Simulation summary

crystal & system & functional & IAO charge on Pb [e] & intrinsic atomic orbital charge on the acetylacetonate ligand [e] & intrinsic atomic orbital (IAO) charge of the hydroxo ligand [e] & highest IAO charge on any H atom [e] \\
\hline
[Pb(C$_{5}$H$_{7}$O$_{2}$)(OH)] dissolved in water & distorted trigonal pyramidal, singlet, ligand bound by 2 carbonyl O; ligand, in any protonation state: acetylacetonate & ωB97M-V/SMD//B3LYP-D4 with no outer waters & 1.26 & -0.59 & -0.67 & 0.363 \\